We ran r²SCAN and PBEsol+U on Ga4NbO8 (space group C2/m) and found that its band center of the strongest IR absorption is 393 1/cm, its band strength A of the most intense IR absorption is 2428 km/mol, its IR intensity summed over all modes is 10659 km/mol and its highest infrared-active longitudinal optical mode frequency is 804 1/cm.
When MnSc2S4 (space group C2/m) (at 300 K) is calculated with r²SCAN, the κ_lat is 3.5 W/mK, the κ_lat without phonon-isotope scattering is 3.5 W/mK, the lattice thermal conductivity κ_L for 100 nm grains is 2.6 W/mK, the phononic thermal diffusivity is 1.9 mm²/s, the isochoric volumetric heat capacity is 1.85 MJ/(m³ K) and the mode-heat-capacity-weighted average anharmonic linewidth as a percentage of frequency is 2.5.
We ran r²SCAN on ZnSiAsP (space group I212121) (at 600 K) and found that its κ_lat is 8.9 W/mK, its κ_lat without phonon-isotope scattering is 9.1 W/mK, its lattice thermal conductivity κ_L for 100 nm grains is 4.0 W/mK, its phononic thermal diffusivity is 4.5 mm²/s, its isochoric volumetric heat capacity is 1.98 MJ/(m³ K) and its mode-heat-capacity-weighted average anharmonic linewidth as a percentage of frequency is 1.6.
We ran r²SCAN on SrCaSi (space group Pnma, No. 62) (T/K = 300) and found that its third-order force as a percentage of the second-order force for classical thermal displacements is 18, its % of heat-carrying phonon scattering from 4ph processes is 8 and its percentage contribution of tunneling to thermal conductivity is 6.